Simulation summary

ordered Hf0.5Zr0.25Ti0.25S2 (space group P3m1, no. 156), neutral sulfur vacancy defect (site 6 of 8), relative to the pure elements, supercell of 36 atoms by SCAN+rVV10 (remark: doubtful: it includes the strain energy of another functional's geometry) → formation energy E_f 1.9 eV
RuSc4Zn (space group P4/mmm, no. 123), neutral antisite ruthenium on the scandium sublattice (4-fold site), relative to the pure elements, supercell of 24 atoms by r2SCAN → formation energy E_f 0.4 eV
Ge2PdPt7Si6 (space group Pm, no. 6), neutral platinum vacancy defect (site 3 of 7), relative to the pure elements, supercell of 32 atoms by PBEsol → formation energy E_f 1.4 eV
NiRh5Ta2 (space group Pbam, no. 55), neutral nickel vacancy defect, relative to the pure elements, supercell of 32 atoms by HSE06 (remark: doubtful: it includes the strain energy of another functional's geometry) → formation energy E_f 2.4 eV
Ba2O4Ta (space group I4/mmm, no. 139), neutral oxygen vacancy defect (next to 1 Ta), relative to the pure elements, supercell of 35 atoms by MACE-MPA-0 (machine-learned potential) → formation energy E_f 6.3 eV
ordered LaPt2Ga1.5Al0.5 (space group P-4m2, no. 115), neutral platinum vacancy defect (site 2 of 3), relative to the pure elements, supercell of 30 atoms by PBEsol → formation energy E_f 1.7 eV
La6RhSn2 (space group P31m, no. 157), neutral rhodium self-interstitial, relative to the pure elements, supercell of 27 atoms by optPBE-vdW (remark: doubtful: it includes the strain energy of another functional's geometry) → formation energy E_f -1.6 eV
ordered Ga0.375Al0.625P0.25As0.75 (space group R3m, no. 160), neutral gallium vacancy defect (site 1 of 3), relative to the pure elements, supercell of 48 atoms by r2SCAN (remark: doubtful) → formation energy E_f 3.9 eV
ordered Hf0.25Ti0.75Zn2 (space group P3m1, no. 156), neutral antisite hafnium on the zinc sublattice (site 1 of 4), relative to the pure elements, supercell of 36 atoms by r2SCAN (remark: doubtful) → formation energy E_f 1.5 eV
Al3In3P5Sb (space group Cm, no. 8), neutral lithium in an interstitial position, relative to the pure elements, supercell of 36 atoms by HSE06 (remark: doubtful: it includes the strain energy of another functional's geometry) → formation energy E_f 0.6 eV
Bi2HfPd9 (space group P4/mmm, no. 123), neutral palladium vacancy defect (site 4 of 4), relative to the pure elements, supercell of 24 atoms by optPBE-vdW (remark: doubtful: it includes the strain energy of another functional's geometry) → formation energy E_f 1.3 eV
Na2YScSe4 (space group P2/m), neutral Sc vacancy, 32-atom cell, from the pure elements by r2SCAN → formation energy E_f 8.5 eV
Cu2SnZr (space group P6_3/mmc, no. 194), neutral hydrogen in an interstitial position, relative to the pure elements, supercell of 32 atoms by r2SCAN+SOC (remark: doubtful: it includes the strain energy of another functional's geometry) → formation energy E_f 0.8 eV
AlMg5Sc6 (space group Cmmm, no. 65), neutral hydrogen in an interstitial position, relative to the pure elements, supercell of 36 atoms by PET-OMat-S (machine-learned potential) → formation energy E_f -0.4 eV
InCr4CoSe8 (space group F-43m), neutral Cu interstitial, 28-atom cell, from the pure elements by HSE06 (remark: doubtful: it includes the strain energy of another functional's geometry) → formation energy E_f 1.5 eV
Al5Ba4GaSr (space group P-6m2, no. 187), neutral barium vacancy defect (14-fold site), relative to the pure elements, supercell of 33 atoms by BEEF-vdW (remark: doubtful: it includes the strain energy of another functional's geometry) → formation energy E_f 1.5 eV
AgCuNiSn (space group R-3m, no. 166), neutral tin vacancy defect (next to 6 Cu and 2 Ni), relative to the pure elements, supercell of 32 atoms by PBEsol (remark: doubtful) → formation energy E_f 0.6 eV
SrW4O12 (space group Im-3m), neutral W interstitial, 34-atom cell, from the pure elements by optB88-vdW (remark: doubtful: it includes the strain energy of another functional's geometry) → formation energy E_f 4.9 eV
Al5As3GaSb3 (space group Pm, no. 6), neutral antisite aluminum on the antimony sublattice (site 2 of 3), relative to the pure elements, supercell of 48 atoms by r2SCAN → formation energy E_f 2.8 eV
O6Pb2SbY (space group C2/m, no. 12), neutral antimony vacancy defect, relative to the pure elements, supercell of 40 atoms by PBEsol → formation energy E_f 10.1 eV
AlMg6Zn (space group P3m1, no. 156), neutral antisite zinc on the magnesium sublattice (site 2 of 2), relative to the pure elements, supercell of 72 atoms by SevenNet-0 (machine-learned potential) → formation energy E_f 0.0 eV
As4AuLa2Ni3 (space group P-4m2, no. 115), neutral antisite nickel on the lanthanum sublattice, relative to the pure elements, supercell of 30 atoms by HSE06 (remark: doubtful: it includes the strain energy of another functional's geometry) → formation energy E_f 5.3 eV
Rh2Ga2Ge (space group P-3m1), neutral H interstitial, 30-atom cell, from the pure elements by HSE06 (remark: doubtful: it includes the strain energy of another functional's geometry) → formation energy E_f 0.2 eV
Nb2MoAlC2 (space group P3m1), neutral Mo vacancy (3-fold site), 48-atom cell, from the pure elements by PET-MAD-S 1.6 (machine-learned potential) → formation energy E_f 1.6 eV
Zn8S3Te5 (space group Pm), neutral Zn vacancy (site 5 of 8), 32-atom cell, from the pure elements by r2SCAN → formation energy E_f 2.4 eV
Pb2SeSnTe2 (space group P3m1, no. 156), neutral antisite selenium on the tin sublattice, relative to the pure elements, supercell of 24 atoms by LDA (remark: doubtful: it includes the strain energy of another functional's geometry) → formation energy E_f 2.1 eV
Cd4S6SeZn3 (space group R3m, no. 160), neutral antisite selenium on the sulfur sublattice (site 1 of 6), relative to the pure elements, supercell of 42 atoms by r2SCAN → formation energy E_f 0.3 eV
ordered Ga0.5Al0.5As0.75Sb0.25 (space group Cmm2, no. 35), neutral arsenic vacancy defect (site 1 of 2), relative to the pure elements, supercell of 32 atoms by LDA (remark: doubtful: it includes the strain energy of another functional's geometry) → formation energy E_f 3.4 eV
Al2HgSeTe3 (space group P1, no. 1), neutral tellurium vacancy defect (site 1 of 3), relative to the pure elements, supercell of 35 atoms by HSE06 → formation energy E_f 2.2 eV
GeIr2LaSi (space group I4mm, no. 107), neutral antisite iridium on the silicon sublattice, relative to the pure elements, supercell of 25 atoms by PBEsol → formation energy E_f 2.1 eV
HfRh4NiZn2 (space group P4/mmm), neutral Ni-on-Hf antisite, 32-atom cell, from the pure elements by PET-OMat-S (machine-learned potential) → formation energy E_f 3.2 eV
HfIr2Sc2 (space group P-3m1, no. 164), neutral antisite hafnium on the iridium sublattice, relative to the pure elements, supercell of 45 atoms by LDA (remark: doubtful: it includes the strain energy of another functional's geometry) → formation energy E_f 4.0 eV